Calculated properties

OH-terminated amorphous Al$_2$O$_3$ (7.2 OH nm⁻²), C atom (bonded to 2 H, O and C; one of 4 alike) of intact adsorbed Si(OEt)4, adsorption density 0.45 nm⁻² / HSE06 ΔSCF on r2SCAN+rVV10 geometries (remark: not checked against measurements; one small patch, and a learned potential made the glass; the surface is metastable, as it has a lower form) / ΔE$_B$ C 1s (ref. C bonded to 2 H, O and C in gaseous TEOS): 0.12 eV
adsorbate-free β-Si$_3$N$_4$(0001), C atom (bonded to 2 H, O and C; C-O 1.45 Å, C-C 1.51 Å; one of 2 alike) of intact adsorbed Si(OEt)4, adsorption density 0.67 nm⁻² / r2SCAN ΔSCF on r2SCAN+rVV10 geometries (remark: not checked against measurements; the surface is metastable, as it has a lower form; partly dissociated, with a bond stretched by over 18%) / ΔE$_B$ C 1s (ref. C bonded to 2 H, O and C in gaseous TEOS): 0.08 eV / initial-state part of the C 1s shift (relative to C bonded to 2 H, O and C in gaseous Si(OEt)4): 1.20 eV / final-state (screening) part of the C 1s shift (relative to C bonded to 2 H, O and C in gaseous Si(OEt)4): -1.12 eV
(2×1)-reconstructed Si(100) surface with each dimer atom capped by one F, C atom (in C2H5O; bonded to 2 H, O and C) of reacted Si(OEt)4 (split into C6H15FO3Si (with F from the slab, with no bond to the surface) and C2H5O (on Si)), adsorption density 0.85 nm⁻² / HSE06 ΔSCF on r2SCAN+rVV10 geometries (remark: not checked against measurements; other products may be lower) / ΔE$_B$ C 1s (ref. C bonded to 2 H, O and C in gaseous TEOS): -0.21 eV
SiO$_2$ (amorphous, 4.1 surface F per nm²), C atom (bonded to 2 H and 2 C; one of 2 alike) of intact adsorbed BuNH2, adsorption density 0.69 nm⁻² / PBEsol ΔSCF on r2SCAN+rVV10 geometries (remark: not checked against measurements; one small patch, and a learned potential made the glass; the surface is metastable, as it has a lower form) / core-level C 1s binding-energy shift (relative to C bonded to 2 H and 2 C in gaseous BuNH2, a mean over 2 such atoms): 0.56 eV
bare Si$_{0.5}$Ge$_{0.5}$(100) slab with surface dimers buckled in a p(2 × 2) pattern, C atom (bonded to H and 2 C, and to Si of the surface) of intact adsorbed RuCp2, adsorption density 0.82 nm⁻² / HSE06 ΔSCF on r2SCAN+rVV10 geometries (remark: not checked against measurements; one random arrangement of the alloy; partly dissociated, with a bond stretched by over 18%) / core-level C 1s binding-energy shift (relative to C bonded to H, 2 C and Ru in gaseous RuCp2): -0.89 eV
bare, unpassivated ($\bar{1}$11) surface of the monoclinic polymorph of HfO$_2$, C atom (bonded to O and Co, and to O of the surface) of intact adsorbed dicobalt hexacarbonyl tert-butylacetylene, adsorption density 0.76 nm⁻² / PBEsol ΔSCF on r2SCAN+rVV10 geometries (remark: not checked against measurements; at best metastable, as a reacted form is lower; less sure, as electrons probably drifted into a level that the hole pulls down) / core-level C 1s binding-energy shift (relative to C bonded to O and Co in gaseous CCTBA, a mean over 6 such atoms): -0.98 eV
fluorine-terminated anatase TiO$_2$(101) (5.2 terminal F/nm², 5.2 bridging F/nm²), C atom (bonded to 2 O and C) of intact adsorbed acetic acid, adsorption density 0.86 nm⁻² / HSE06 ΔSCF on r2SCAN+rVV10 geometries (remark: not checked against measurements; less sure, as electrons probably drifted into a level that the hole pulls down) / BE(C 1s) − BE(C 1s, C bonded to 2 O and C in AcOH gas): 0.87 eV